According to r2SCAN+U, triclinic Mn4O7 [P-1] has an elastic modulus c45 of -14.1 GPa, an elastic modulus c46 of -1.7 GPa and an elastic modulus c56 of -7.7 GPa.

According to r²SCAN, monoclinic Pd2Pt4Bi [C2/m] has an elastic modulus c46 of 26.5 GPa.

At the r²SCAN level, HfNbCuSi2 [C2/m] shows an elastic modulus c44 of 134 GPa, an elastic modulus c55 of 105 GPa, an elastic modulus c66 of 118 GPa, an elastic modulus c15 of 9.5 GPa, an elastic modulus c25 of 1.9 GPa and an elastic modulus c35 of 1.4 GPa.

At the r2SCAN+U level, triclinic CoSnF4 [P-1] shows an elastic modulus c24 of 6.8 GPa, an elastic modulus c25 of 8.3 GPa, an elastic modulus c26 of 6.0 GPa, an elastic modulus c34 of 2.6 GPa, an elastic modulus c35 of 14.5 GPa and an elastic modulus c36 of 1.9 GPa.

At the r²SCAN level, monoclinic La4IrPt [C2/m] shows an elastic modulus c44 of 12.7 GPa, an elastic modulus c55 of 10.9 GPa, an elastic modulus c66 of 24.7 GPa, an elastic modulus c15 of -5.9 GPa, an elastic modulus c25 of -8.5 GPa and an elastic modulus c35 of -0.3 GPa.

At the r²SCAN level, triclinic NbSbO4 [P-1] shows an elastic modulus c45 of -2.1 GPa, an elastic modulus c46 of -0.3 GPa and an elastic modulus c56 of -11.1 GPa.

According to r2SCAN+rVV10, monoclinic NiIrSe4 [C2/m] has an elastic modulus c46 of -10.7 GPa.

According to r²SCAN, monoclinic Y5NbN6 [C2/m] has an elastic modulus c44 of 143 GPa, an elastic modulus c55 of 144 GPa, an elastic modulus c66 of 137 GPa, an elastic modulus c15 of -6.8 GPa, an elastic modulus c25 of 7.0 GPa and an elastic modulus c35 of 0.5 GPa.

According to r2SCAN+U, monazite cerium orthophosphate has an elastic modulus c46 of -12.6 GPa.

At the r²SCAN level, Y2WO6 [P2/c] shows an elastic modulus c44 of 85.3 GPa, an elastic modulus c55 of 89.1 GPa, an elastic modulus c66 of 61.8 GPa, an elastic modulus c15 of -6.9 GPa, an elastic modulus c25 of -11.0 GPa and an elastic modulus c35 of -25.7 GPa.

At the r2SCAN+rVV10 level, LaAg8Te6 [R-3] shows an elastic modulus c11 of 54.2 GPa, an elastic modulus c12 of 28.9 GPa, an elastic modulus c13 of 20.1 GPa, an elastic modulus c33 of 52.9 GPa, an elastic modulus c44 of 11.2 GPa and an elastic modulus c14 of 1.8 GPa.

At the r²SCAN level, LaAg(CO3)2 [C2/c] (remark: elastically unstable) shows an elastic modulus c11 of 115 GPa, an elastic modulus c12 of 64.3 GPa, an elastic modulus c13 of 29.5 GPa, an elastic modulus c22 of 49.0 GPa, an elastic modulus c23 of 20.6 GPa and an elastic modulus c33 of 129 GPa.

At the r2SCAN+rVV10 level, monoclinic AgSnAsSe3 [P2_1/m] shows an elastic modulus c11 of 40.8 GPa, an elastic modulus c12 of 35.3 GPa, an elastic modulus c13 of 15.8 GPa, an elastic modulus c22 of 96.0 GPa, an elastic modulus c23 of 21.3 GPa and an elastic modulus c33 of 61.5 GPa.

According to r2SCAN+rVV10, Sb3O4F [Cc] (remark: elastically unstable) has an elastic modulus c44 of 22.4 GPa, an elastic modulus c55 of 13.7 GPa, an elastic modulus c66 of -8.0 GPa, an elastic modulus c15 of 0.5 GPa, an elastic modulus c25 of -0.6 GPa and an elastic modulus c35 of -8.5 GPa.

According to r2SCAN+rVV10, monoclinic CaNb2F12 [C2] has an elastic modulus c44 of 8.3 GPa, an elastic modulus c55 of 15.6 GPa, an elastic modulus c66 of 10.0 GPa, an elastic modulus c15 of 4.2 GPa, an elastic modulus c25 of -4.1 GPa and an elastic modulus c35 of 0.5 GPa.

At the r2SCAN+rVV10 level, RbSb [P21/c] shows an elastic modulus c46 of -1.3 GPa.

According to r²SCAN, orthorhombic Y2GeSi2 [Immm] has an elastic modulus c44 of 53.9 GPa, an elastic modulus c55 of 78.3 GPa and an elastic modulus c66 of 50.2 GPa.

According to r²SCAN, orthorhombic Nb3Mo2Ir [Cmmm] has an elastic modulus c11 of 359 GPa, an elastic modulus c12 of 202 GPa, an elastic modulus c13 of 166 GPa, an elastic modulus c22 of 368 GPa, an elastic modulus c23 of 160 GPa and an elastic modulus c33 of 389 GPa.

According to r²SCAN, tetragonal BaSrCa2Au [P4/mmm] has an elastic modulus c11 of 42.8 GPa, an elastic modulus c12 of 11.2 GPa, an elastic modulus c13 of 10.4 GPa, an elastic modulus c33 of 45.0 GPa, an elastic modulus c44 of 9.8 GPa and an elastic modulus c66 of 11.4 GPa.

According to r²SCAN, monoclinic Sr2Fe2Ge2N [C2/m] has an elastic modulus c46 of 7.9 GPa.

According to r²SCAN, BaLaZnNbO6 [P1] has an elastic modulus c44 of 52.3 GPa, an elastic modulus c55 of 54.5 GPa, an elastic modulus c66 of 68.8 GPa, an elastic modulus c14 of -12.7 GPa, an elastic modulus c15 of 5.0 GPa and an elastic modulus c16 of 8.4 GPa.

According to r2SCAN+rVV10, C3H5N5O6 [P-1] has an elastic modulus c11 of 36.4 GPa, an elastic modulus c12 of 15.1 GPa, an elastic modulus c13 of 20.0 GPa, an elastic modulus c22 of 32.5 GPa, an elastic modulus c23 of 14.7 GPa and an elastic modulus c33 of 26.4 GPa.

According to r²SCAN, hexagonal Mn4InSnC2 [P-6m2] has an elastic modulus c11 of 236 GPa, an elastic modulus c12 of 69.7 GPa, an elastic modulus c13 of 48.8 GPa, an elastic modulus c33 of 195 GPa and an elastic modulus c44 of 38.9 GPa.

At the r²SCAN level, Mo2SbS2 [P21/m] shows an elastic modulus c11 of 150 GPa, an elastic modulus c12 of 52.8 GPa, an elastic modulus c13 of 48.8 GPa, an elastic modulus c22 of 198 GPa, an elastic modulus c23 of 51.4 GPa and an elastic modulus c33 of 137 GPa.

At the r²SCAN level, orthorhombic Ba2PdPt2 [Immm] shows an elastic modulus c44 of 14.9 GPa, an elastic modulus c55 of 14.3 GPa and an elastic modulus c66 of 37.4 GPa.

At the r²SCAN level, orthorhombic TaMnSi2 [Immm] shows an elastic modulus c11 of 398 GPa, an elastic modulus c12 of 124 GPa, an elastic modulus c13 of 70.2 GPa, an elastic modulus c22 of 396 GPa, an elastic modulus c23 of 113 GPa and an elastic modulus c33 of 362 GPa.

At the r2SCAN+rVV10 level, monoclinic BaCuSiTe3 [Pc] shows an elastic modulus c11 of 57.6 GPa, an elastic modulus c12 of 18.9 GPa, an elastic modulus c13 of 15.5 GPa, an elastic modulus c22 of 38.6 GPa, an elastic modulus c23 of 22.2 GPa and an elastic modulus c33 of 39.3 GPa.

According to r²SCAN, tetragonal CrPt2Zn [I4/mmm] has an elastic modulus c11 of 277 GPa, an elastic modulus c12 of 161 GPa, an elastic modulus c13 of 152 GPa, an elastic modulus c33 of 281 GPa, an elastic modulus c44 of 108 GPa and an elastic modulus c66 of 135 GPa.

At the r²SCAN level, Ca2InN [Cmcm] shows an elastic modulus c11 of 110 GPa, an elastic modulus c12 of 19.1 GPa, an elastic modulus c13 of 22.5 GPa, an elastic modulus c22 of 71.5 GPa, an elastic modulus c23 of 32.5 GPa and an elastic modulus c33 of 110 GPa.

According to r²SCAN, Ag2GeS3 [Imm2] has an elastic modulus c11 of 74.7 GPa, an elastic modulus c12 of 36.5 GPa, an elastic modulus c13 of 49.5 GPa, an elastic modulus c22 of 78.4 GPa, an elastic modulus c23 of 60.2 GPa and an elastic modulus c33 of 82.0 GPa.

According to r²SCAN, Au2AsP2 [C2/m] has an elastic modulus c11 of 203 GPa, an elastic modulus c12 of 51.8 GPa, an elastic modulus c13 of 59.5 GPa, an elastic modulus c22 of 146 GPa, an elastic modulus c23 of 77.7 GPa and an elastic modulus c33 of 105 GPa.

At the r²SCAN level, monoclinic Zr2Ti2Co2In5 [P2/m] shows an elastic modulus c44 of 69.5 GPa, an elastic modulus c55 of 51.0 GPa, an elastic modulus c66 of 72.5 GPa, an elastic modulus c15 of -18.5 GPa, an elastic modulus c25 of 1.1 GPa and an elastic modulus c35 of 13.6 GPa.